First-principles data

## substrate-free Hf0.5Zr0.5O2 film 8 cation layers thick, cut parallel to the (100) plane of the tetragonal P42/nmc crystal, -3% equibiaxial strain, adsorbate-free, plane-by-plane Hf/Zr alternation, hkl relative to a 3.6 × 3.6 × 5.2 Å cell
HSE06 on r2SCAN+rVV10 geometries results
remark: not checked against measurements; the film left that phase as it relaxed, and what it became depends on the search
absolute difference in E_vac between the top and bottom surfaces: 0.00 eV